According to r2SCAN+rVV10, Zn2SeS (P-4m2) has a formation energy of -0.89 eV per atom. At the HSE06 hybrid DFT level, the yttrium gold oxide YAuO2 (P63/mmc) shows a magnetization M of 0.00 μ_B/atom. According to r2SCAN meta-GGA, the calcium ruthenium oxide Ca6RuO8 (Fm-3m) has a mass density of 3.72 g/cc, an energy relative to competing phases of 10 meV atom⁻¹ and an atomization energy per atom of 5.60 eV per atom. At the r2SCAN meta-GGA level, the (121) surface of TaPt4 (I4/m) shows a surface energy of 1.82 J m-2.